Simulation summary

When diamond cubic Si [Fd-3m] is calculated with PET-OMat-S (machine-learned potential), the energy relative to the I-43m structure is -85.22 meV/atom.